Computed values

| Compound | Symmetry | Case | Functional | Remark | Result | experiment |
|---|---|---|---|---|---|---|
| CuAu-type copper indium sulfide | - | substitutional P impurity at the S site, 1 of 16 replaced | PBEsol | - | calculated HOMO-LUMO energy gap ΔEHL 0.000 eV | - |
| Ag2Zn3Ga2 | C2/m | (100) surface, 17.3 Å film | r²SCAN | - | work function φ 4.31 eV | - |
| KBa2O6I | R-3, #148 | neutral K antisite on the Ba site, calculated in a cell of 30 atoms | HSE06 | - | calculated maximum gap around the Fermi energy 4.384 eV; calculated HOMO-LUMO energy gap ΔEHL 0.093 eV; total spin magnetic moment of the cell 1 μB; largest on-site spin moment 0.195 μB | - |
| La2AuAl7 | P4mm, #99 | neutral La vacancy (next to 16 Al), calculated in a cell of 40 atoms | r²SCAN+SOC | - | N(E) within ~0.4 eV of EF 0.300 states/eV per atom | - |
| BaCa3Ge2(110) | Pmc21, #26 | 8.6 Å slab | PBEsol | - | electron affinity 2.25 eV | - |
| Nb3N2 | R-3c, #167 | - | HSE06 | doubtful: it includes the strain energy of another functional's geometry | formation energy from the elements -1.11 eV atom⁻¹ | - |
| GaAl3As4 | Pmm2 | - | r²SCAN | - | calculated maximum gap around the Fermi energy 1.800 eV; calculated HOMO-LUMO energy gap ΔEHL 1.800 eV | Ga0.25Al0.75As (alloy, F-43m): band gap 2.0 eV (300 K, indirect, Schottky barrier photoresponse) |
| brannerite UTi2O6 | - | - | EV93 | - | largest on-site spin moment 1.790 μB | - |
| Rb2MgHF3 | Immm | (100) surface, 10.1 Å film | HISS+SOC | - | calculated energy gap 5.07 eV | - |
| Fe10CoPd | C2/m, #12 | - | TM | - | net magnetization 2.36 Bohr magnetons per atom | - |
| TiNi4(110) | I4/m, #87 | 7.9 Å slab | r²SCAN | - | N(E) within ~0.2 eV of EF 0.969 states/eV per atom | - |
| Sr2SnI6 | C2/m, #12 | two-dimensional crystal, 1L | HLE17 | - | harmonic average of the effective mass of holes over crystal directions 1.900 m_0 | - |